First-principles data

PET-OMat-S+D3(BJ) (machine-learned potential) predicts that neutral Hᵢ in scandium aluminum nitride ScAl₅N₆ (P4̄m2) (48-atom cell, μ_i = μ_i(pure element)) has a defect formation energy of 0.4 eV.
DFT-r2SCAN predicts that neutral V(Cu) (next to 1 Cu and 2 Si) in yttrium copper silicide Y₃Cu₄Si₂ (C2/m) (27-atom cell, μ_i = μ_i(pure element)) has a defect formation energy of 1.3 eV.
WC predicts that neutral Ni(Zn) (next to 10 Zn) in YNiZn₁₁ intermetallic (P1̄) (26-atom cell, μ_i = μ_i(pure element)) (remark: doubtful: it includes the strain energy of another functional's geometry) has a defect formation energy of -0.4 eV.
DFT-r2SCAN gives a neutral N vacancy (next to 2 In and 4 Sc) in ScInN2 (Pmmm) (24-atom cell, from the pure elements) a defect formation energy of 3.3 eV.
DFT-r2SCAN gives neutral Ga(As) (site 1 of 4) in gallium aluminum arsenide Ga₆AlAs₇ (C2) (56-atom cell, μ_i = μ_i(pure element)) (remark: doubtful) a defect formation energy of 2.6 eV.
r2SCAN+D3(BJ) predicts that neutral V(Ba) (8-fold site) in barium platinum arsenide Ba₃PtAs₄ (Immm) (40-atom cell, μ_i = μ_i(pure element)) (remark: doubtful) has a defect formation energy of 3.8 eV.
DFT-PBEsol gives neutral Hᵢ in In₂CdGeO₆ (R3) (40-atom cell, μ_i = μ_i(pure element)) a defect formation energy of 0.4 eV.
rev-vdW-DF2 predicts that a neutral Ti vacancy (site 3 of 6) in Ti6PtNiSi8 (Pm) (32-atom cell, from the pure elements) (remark: doubtful: it includes the strain energy of another functional's geometry) has a defect formation energy of 2.0 eV.
DFT-PBEsol predicts that neutral V(Ga) (site 1 of 4) in cadmium gallium aluminum oxide CdGa₅Al₅O₁₆ (Cm) (27-atom cell, μ_i = μ_i(pure element)) has a defect formation energy of 8.8 eV.
PET-OMat-S (machine-learned potential) predicts that a neutral Ga-on-In antisite (next to 3 As and 1 P) in In3Ga5P2As6 (C2) (32-atom cell, from the pure elements) has a defect formation energy of -0.3 eV.
r2SCAN+SOC gives a neutral Pt vacancy (next to 2 Ge and 10 Pt) in Pt7Ge (Fm-3m) (32-atom cell, Ge-rich) a defect formation energy of 0.4 eV.
BLYP+D3(BJ) gives a neutral Cd vacancy (site 3 of 3) in CdSe (R3m) (24-atom cell, Se-rich) (remark: doubtful: it includes the strain energy of another functional's geometry) a defect formation energy of 2.3 eV.